First-principles data

According to DFT (PBE), a substitutional Hg impurity at the In site (site 2 of 2) in In2Ga2AlSb5 in Cm, #8 (1 in every 6 substituted) has a calculated HOMO-LUMO gap of 0.000 eV.
At the B3LYP level, a substitutional C impurity at the N site (site 2 of 6) in InScN2 in Cm, #8 (1 in every 18 substituted) shows a calculated HOMO-LUMO gap of 1.866 eV, a net spin magnetization integrated over the cell of 1 μ_B and a maximum local spin moment of 0.505 μ_B.
At the DFT (PBE) level, a substitutional Mn impurity at the Ru site (next to 1 Ge, 6 Ru and 6 Si) in Ru4GeSi3 in R3, #146 (doped with 12.5% manganese) (remark: doubtful: the moment doesn't fit the electron count, so bands are partly filled on this k-mesh) shows a calculated HOMO-LUMO gap of 0.000 eV.
According to PBE+D3(BJ), a neutral Ga monovacancy in In3GaSe4 in P3m1, #156 (calculated in a cell of 32 atoms) has a calculated HOMO-LUMO gap of 0.000 eV and a calculated largest spacing between adjacent energy levels near the Fermi level of 0.237 eV.
According to DFT (PBEsol), a neutral As-on-Ga antisite (site 2 of 5) in Ga5AlAs6 in P1 (24-atom cell) has a calculated HOMO-LUMO gap of 0.000 eV.
At the DFT (PBEsol) level, a neutral N self-interstitial in GaAl3N4 in P3m1, #156 (+3% biaxial strain in the (0001) plane, 32-atom supercell) shows a calculated HOMO-LUMO gap of 0.000 eV.
According to optB88-vdW, a substitutional As impurity at the S site (next to 3 Zr) in HfZrS4 in P-3m1, #164 (1 in every 16 substituted) has a calculated HOMO-LUMO gap of 0.000 eV.
According to DFT-LDA, a substitutional Bi impurity at the Sn site (site 4 of 4) in Sn4S5Se3 in P3m1, #156 (doped with 25% bismuth) has a calculated HOMO-LUMO gap of 0.000 eV.
At the DFT (PBE) level, a substitutional Ga impurity at the Ge site in a sheet of GeBiSbTe4 (1 in every 4 substituted) shows a calculated HOMO-LUMO gap of 0.000 eV.
According to DFT (PBE), a substitutional Bi impurity at the Ge site in SiGe in Imm2, #44 (-1.2% biaxial strain in the (110) plane, 1/16 doping) has a calculated HOMO-LUMO gap of 0.000 eV.
According to PBE+D3, neutral H at an interstitial site in zinc germanium nitride in P3m1, #156 (calculated in a cell of 36 atoms) has a calculated HOMO-LUMO gap of 0.000 eV.
At the r2SCAN meta-GGA level, B at a substitutional site in a sheet of carbon (doped with 3.12% boron) shows a calculated HOMO-LUMO gap of 0.000 eV.
According to DFT-LDA, a substitutional Mg impurity at the Si site (site 2 of 7) in Ge3Si7 in Cm, #8 (1 in every 21 substituted) has a calculated HOMO-LUMO gap of 0.000 eV.
According to DFT (PBE), a substitutional Sn impurity at the Sb site (next to 2 Ga and 2 In) in InGa3Sb4 in Amm2, #38 (doped with 6.25% tin) has a calculated HOMO-LUMO gap of 0.000 eV.
At the PBEsol+D3(BJ) level, a substitutional O impurity at the F site (site 5 of 5) in K4CuAlF8 in C2/m, #12 (doped with 12.5% oxygen) shows a calculated HOMO-LUMO gap of 0.000 eV.
According to DFT-LDA, a substitutional Pb impurity at the Sn site in Si2GeSn in P-4m2, #115 (doped with 12.5% lead and biaxially strained by +2.4% in the (001) plane) has a calculated HOMO-LUMO gap of 0.000 eV.
According to DFT-LDA, I substituting for Se (site 2 of 2) in Al4TeSe2S in P3m1 (1 in 8) (remark: doubtful: the moment doesn't fit the electron count, so bands are partly filled on this k-mesh) has a calculated HOMO-LUMO gap of 0.000 eV.
At the PW91 level, a substitutional Si impurity at the B site in B2PN in P-4m2, #115 (doped with 25% silicon) shows a calculated HOMO-LUMO gap of 0.000 eV.
At the rSCAN level, a substitutional Sb impurity at the Si site (next to 1 Si and 3 Sn) in Sn3Si8Ge in P31m, #157 (doped with 12.5% antimony) shows a calculated HOMO-LUMO gap of 0.000 eV.
According to DFT (PBEsol), a substitutional N impurity at the O site (next to 2 Cr and 2 Mn) in Mn2CrO4 in C2/c, #15 (1 in every 16 substituted) has a calculated HOMO-LUMO gap of 0.161 eV.
According to DFT (PBE), a neutral Ge-on-Si antisite defect in Ge3Si in R-3m, #166 (in-plane biaxial strain of +1%, (0001) orientation (pseudocubic {111}), 32-atom simulation cell) has a calculated HOMO-LUMO gap of 0.149 eV.
At the DFT (PBEsol) level, a neutral P interstitial in AlGa3PAs2Sb in P1 (32-atom cell) shows a calculated HOMO-LUMO gap of 0.079 eV.
According to DFT (PBE), Ga substituting for Cd (site 2 of 3) in HgCdS2 in Cm (1 in 9) has a calculated HOMO-LUMO gap of 0.000 eV.
According to DFT (PBEsol), a substitutional Bi impurity at the Sn site (next to 6 Te) in Sn2GeSeTe2 in P3m1, #156 (1 in every 8 substituted) has a calculated HOMO-LUMO gap of 0.000 eV.